Ti(CH3)Cl surface species on C54-TiSi2(131) with Si and Ti in the outermost layer (axis lengths a < b < c) by rev-vdW-DF2 → intramolecular Ti–Cl bond length of the adsorbed species 2.37 Å